First-principles data

According to N12, Cs₂LiAgCl₄ [P4mm] has a median photon energy hν for optical transitions of 9.687 eV.

According to DFT (PBEsol), L-Mg₂NF has a median photon energy hν for optical transitions of 7.683 eV.

At the HSE06 hybrid DFT level, PbTaNbV₂O₁₁ [R3m] shows a median photon energy hν for optical transitions of 7.938 eV.

At the DFT (PBEsol) level, SnTeO₅ [C2/c] shows a median photon energy hν for optical transitions of 6.506 eV.